DFT results

compound, symmetry, system, measured, functional, result
cubic Sc5Rh2Cd5, F-43m, spin polarisation off, -, r2SCAN, V/N 21 Å³ per atom
tetragonal Ac2Ir2In, P4/mbm, -, -, r2SCAN, mass density 12.18 g/cm³; atomization energy per atom 5.34 eV/atom; electronic DOS g(EF) 0.464 per eV per atom
monoclinic Na2MnRuO4, P2/m, -, -, HSE06, maximum on-site magnetic moment 3.39 Bohr magnetons; volume magnetization μ0M 0.00 T; min(E_non-FM) − EFM -26 meV per magnetic atom
ScTcH8, I-4, no spin, -, r2SCAN, mass density 3.02 g/cm³; atomization energy per atom 3.09 eV/atom
monoclinic PbSn2BrF5, Cm, -, -, r²SCAN+rVV10, V/N 18 Å³ per atom
cubic LiScMgPt, F-43m, -, -, r2SCAN, Fermi-level density of states normalized to its average on the fuller side 2.40; average density of states on the fuller side 0.40 per eV per atom
monoclinic IrTcF8, C2/c, -, -, r2SCAN, mass density 5.70 g/cm³; atomization energy per atom 3.97 eV/atom
orthorhombic Ni2Al, Cmmm, -, -, the RPA on formation and cohesion (on PBEsol's orbitals), RPA formation energy -0.45 eV/atom
orthorhombic LaMgIrIn3, Cmcm, -, -, r2SCAN, magnetic moment per atom 0.0 μB per atom
Cu2ZnB2S5, P1, compare: mixture, -, BEEF-vdW against the same mixture, reaction energy for formation from competing phases with the BEEF-vdW functional 36 meV/atom
CaMnO3, Pnma, -, "ordered moment = 2.75 μB (orthorhombic perovskite, for Mn)", r2SCAN, maximum on-site magnetic moment 2.41 Bohr magnetons; volume magnetization μ0M 0.00 T; min(E_non-FM) − EFM -42 meV per magnetic atom
orthorhombic FeOsO4, P2_12_12, -, -, r²SCAN+U, ΔHf -1.4 eV/atom
hexagonal Sc6NiSi3, P6_3/m, -, -, r2SCAN, ΔHf -0.7 eV/atom
tetragonal TiNi2Al5, P4/mmm, -, -, r2SCAN, magnetic moment per atom 0.0 μB per atom
KNiCl3, Pnma, -, -, r²SCAN+U, ΔHf -1.5 eV/atom
monoclinic Li3MnScO5, C2/m, -, -, r2SCAN, mass density 3.69 g/cm³; energy relative to the most stable decomposition products 49 meV/atom; atomization energy per atom 5.22 eV/atom